[RPBE//r2SCAN+rVV10] OH-terminated α-quartz SiO2(0001) (geminal silanols, 9.7 OH/nm²), etch step (*O)Si(OH)3 + H2O(g) → *OH + Si(OH)4(g) (H2O breaking the last Si-O back bond, with a neighbouring group of the surface as the proton's relay; once the site has reacted with 1 H2O), 1.44 nm² cell (remark: r2SCAN+rVV10 missed its lab check on barriers; a higher saddle may lie on the way): activation energy from the adsorbed state = 2.01 eV, transition state energy E_TS referenced to the free reactants = 1.73 eV, reverse barrier height measured from the adsorbed product state = 1.89 eV
[rev-vdW-DF2//r2SCAN+rVV10] Cl-covered Si0.5Ge0.5(001)-2×1, strained to the lattice of Si (−2.0%), reaction SiCl2(g) + Cl* → SiCl3* (insertion in a surface bond) at a surface Si atom, 2.36 nm² cell (remark: not checked against measurements; one random arrangement of the alloy): activation energy from the adsorbed state = 0.37 eV, relative energy of the transition state (zero = separated reactants) = 0.10 eV, E_a,rev = 1.43 eV, energetic span δE, max(E_j − E_i) with state j after state i = 0.37 eV
[RPBE//r2SCAN+rVV10] dimerized Si(100)-(2×1) with one terminal Si-H bond per dimer atom, etch step (*Si)2(*SiH)SiF + HF(g) → (*Si)2SiF2 + *SiH2 (HF breaking the Si-Si dimer bond; doped with As; As in place of a subsurface Si, two bonds from the site), 1.18 nm² cell (remark: r2SCAN+rVV10 missed its lab check on barriers; a state is metallic, and so sensitive to the k-mesh; for very heavy doping, and the dopant's effect is uncertain by about 0.1 eV): activation energy from the adsorbed state = 1.52 eV, transition state energy E_TS referenced to the free reactants = 1.45 eV, E_a,rev = 2.30 eV
[HSE06-D3(BJ)//r2SCAN+rVV10] bare wurtzite ZnO(10-10), reaction Hf(NEtMe)4 → Hf(NEtMe)3* + NEtMe* (dissociative adsorption), 1.34 nm² cell (remark: r2SCAN+rVV10 missed its lab check on barriers; a higher saddle may lie on the way; a lower path may exist; crowded by its periodic images; other bonds change too; the saddle covers only a later part of the step): activation energy from the adsorbed state = 0.76 eV, relative energy of the transition state (zero = separated reactants) = -3.22 eV, reverse barrier from an intermediate = 0.50 eV
[HSE06-D3(BJ)//r2SCAN+rVV10] aminated monoclinic HfO2(001) with 3.8 nm⁻² of bridging NH2 and 3.8 nm⁻² of bridging OH, etch step *Hf + *NH2 + HF(g) + NH3(g) → *Hf-F + NH3(g) + NH3(g) (HF turning NH2 into NH3, with NH3 as the proton's relay), 1.06 nm² cell (remark: not checked against measurements; a lower path may exist; the surface is metastable, as it has a lower form): activation energy from the adsorbed state = 0.08 eV, apparent activation barrier relative to the separated reactants = -1.16 eV, E_a,rev (from the adsorbed products) = 0.67 eV
[r2SCAN+rVV10] MgSiO3 with an amorphous structure, reaction Si-O + HF → Si-F + H-O of one molecule with one Si-O bond, at one 1.59 Å bond picked for a low transition state, with the attacked Si bonded to 4 O, and the leaving O to 1 Si and 2 Mg at angles of 90° and 135° to the bond (remark: barely checked against measurements; a learned potential made the glass; other bonds change too; probably about 0.2 eV too low, to judge by coupled cluster on molecules; the search is unsure in glasses with a metal; the highest of 2 saddles; includes the molecule's move from another atom, where it may react more easily; the attacked bond doesn't fully break): activation energy E_a from the lowest-energy pre-reaction state at the bond = 0.79 eV
[RPBE//r2SCAN+rVV10] dimerized Ge(100)-(2×1) with one terminal Ge-H bond per dimer atom, etch step (*Ge)2(*GeH)GeH + MeOH(g) → (*Ge)2(*GeH)Ge(OCH3) + H2(g) (MeOH replacing H), 1.28 nm² cell (remark: r2SCAN+rVV10 missed its lab check on barriers): activation energy from the adsorbed state = 1.70 eV, transition state energy E_TS referenced to the free reactants = 1.88 eV, reverse barrier height measured from the adsorbed product state = 1.69 eV, effective activation energy E_a,eff (largest rise from any state to any subsequent state, desorption included) = 1.88 eV
[HSE06-D3(BJ)//r2SCAN+rVV10] amorphous Al2O3 with 7.2 OH per nm², reaction O-H* + PH2(tBu) → O-PH(tBu)* + H2 (PH2(tBu) = (tert-butyl)phosphine), 1.11 nm² cell (remark: r2SCAN+rVV10 missed its lab check on barriers; a lower path may exist; one patch of a glass that a learned potential made; the slab has a lower form): activation barrier from the adsorbed state = 2.65 eV, ΔE_TS (vs. separated reactants) = 1.59 eV
[rev-vdW-DF2//r2SCAN+rVV10] α-AlF3(01-12) at its fivefold-coordinated site, ligand transfer F* + AlCl(CH3)2 → CH3* + AlFCl(CH3), which hands CH3 to a top Al atom (originally bonded to 5 F), 1.92 nm² cell (remark: r2SCAN+rVV10 missed its lab check on barriers; a higher saddle may lie on the way; the saddle may be that of another motion): activation energy from the adsorbed state = 0.75 eV, apparent activation barrier relative to the separated reactants = -1.14 eV, E_a,rev (from the adsorbed products) = 0.45 eV, E_a,overall (largest rise from any state to a later one, incl. desorption) = 2.69 eV
[RPBE//r2SCAN+rVV10] AlN(0001) with adsorbed H, reaction Ga(CH3)3(g) + H* → Ga(CH3)2* + CH4(g) (exchange with a surface group; the molecule's C atom bonds to the surface group's H atom, and the rest of the molecule stays on the surface) at a surface Al atom, H on three top atoms in four, 1.00 nm² cell (remark: not checked against measurements; other bonds change too): activation barrier relative to the start of the reaction pathway = 2.92 eV, relative energy of the transition state (zero = separated reactants) = 2.12 eV
[r2SCAN+rVV10] bare W(110) slab, reaction OctPO3H2 → C8H18O3P* + H* (by C-H scission; OctPO3H2 = octylphosphonic acid), 1.48 nm² cell (remark: this method missed its lab check on barriers; crowded by its periodic images): activation barrier from the adsorbed state = 0.81 eV, ΔE_TS (vs. separated reactants) = -1.67 eV
[optB88-vdW//r2SCAN+rVV10] amorphous Ta2O5 with 4.7 OH per nm², reaction O-H* + RuO4 → O-RuO3(OH)*, 1.27 nm² cell (remark: r2SCAN+rVV10 missed its lab check on barriers; a lower path may exist; one patch of a glass that a learned potential made; the slab has a lower form): activation barrier from the adsorbed state = 1.46 eV, ΔE_TS (vs. separated reactants) = 0.73 eV